First-principles data

Crystal, Symmetry, Case, Functional, Remark, Result
(10-10) hexagonal HfCoGa surface, P-62m, 11.9 Å slab, LDA, doubtful: it includes the strain energy of another functional's geometry, E_surf 2.70 J/m^2
W2MoTe3Se3, -, two-dimensional (2D) nanosheet, PBE+rVV10L, -, computed band gap 1.35 eV
(10-10) trigonal WMo2 surface, P-3m1, 7.6 Å slab, PBE, -, DOS within ~0.2 eV of EF 0.855 states/eV per atom
(010) orthorhombic Ag2Se surface, Cmcm, 3.9 Å slab, PBEsol, -, IP 5.17 eV
(110) tetragonal TiZrC2 surface, P4/mmm, 6.8 Å slab, PBE, -, E_surf 1.51 J/m^2
AuAg, R-3m, "(11-20) surface, 4.4 Å film", PBEsol, doubtful: it includes the strain energy of another functional's geometry, E_surf 1.25 J/m^2
trigonal TaSi2, P3112, "neutral silicon vacancy, 27-site supercell, μ_Si at the Si-rich limit", PBE, -, formation energy E_f 2.13 eV
tetragonal Al2SbP, P-4m2, -, LDA, doubtful: it includes the strain energy of another functional's geometry, mixing energy relative to AlP and AlSb in the F-43m structure 69.46 meV atom⁻¹
(001) monoclinic RuCo5 surface, P2/m, 6.2 Å slab, PBE, -, work function Φ 5.01 eV
monoclinic Na3InCo2O6, C2/m, -, PBEsol, -, compression modulus 128 GPa
2H delafossite CuAlO2, -, "neutral copper-on-aluminum antisite defect, 32-site supercell", PBEsol, -, "avg. 1NN radial relaxation around the defect (+ outward, − inward) 0.080 Å; maximum change in position of a host atom 0.081 Å"
Ga2TeSe, P3m1, -, LDA, -, heat of formation -0.42 eV atom⁻¹
rhombohedral ZrTaC2, R-3m, "hafnium-for-tantalum substitution, site fraction 1/7", PBEsol, -, substitution energy -0.63 eV
(010) orthorhombic RbTlTe surface, Pnma, 7.7 Å slab, r²SCAN+D3(BJ), doubtful: it includes the strain energy of another functional's geometry, E_surf 0.28 J/m^2
CsKAg4Cl4IBr, Pm, -, r²SCAN+D3(BJ), -, computed max. energy gap near EF 2.518 eV; computed energy gap between occupied and unoccupied states 2.518 eV
rhombohedral MgCdInGa3O8, R3m, -, PBEsol, -, unit cell dimension a 6.057 Å; lattice parameter c 15.31 Å
(11-20) trigonal InAlNSb surface, P3m1, 9.7 Å slab, PBEsol, -, average nearest-neighbor distance ⟨dNN⟩ 2.113 Å; film thickness t from the outermost nuclear positions 9.139 Å; closest atom–atom distance 1.794 Å
(100) orthorhombic NbCo2SbS2 surface, Pmn21, 5.4 Å slab, PBEsol, -, average nearest-neighbor distance ⟨dNN⟩ 2.208 Å; film thickness t from the outermost nuclear positions 4.581 Å; closest atom–atom distance 2.102 Å
orthorhombic HfZrNbN3, Imm2, -, PET-MAD-S 1.6 (machine-learned potential), -, mean atomic volume 11.6 Å³ per atom
(001) orthorhombic CrB surface, Cmcm, 7.2 Å slab, PET-OMat-S (machine-learned potential), -, E_surf 3.89 J/m^2
(110) tetragonal ScInN2 surface, P4/mmm, 4.5 Å slab, LDA, -, IP 4.08 eV
TiSnS4, P2/m, "Nb substituting for Sn, 1 in 4", PBE+D3(BJ), -, DOS within ~0.4 eV of EF 0.239 states/eV per atom
(001) monoclinic GeSnO4 surface, P21/c, 10.3 Å slab, HSE06@PBE, -, computed minimum direct band gap 2.684 eV
rhombohedral Mg2GeSiO6, R3, "gallium-for-silicon substitution, site fraction 1/4", r²SCAN, "doubtful: the cells may be in different spin or electronic states, so their differences needn't come from the stated change", net spin magnetization integrated over the cell 0.000 Bohr magnetons; largest local spin magnetic moment μ_spin 0.000 Bohr magnetons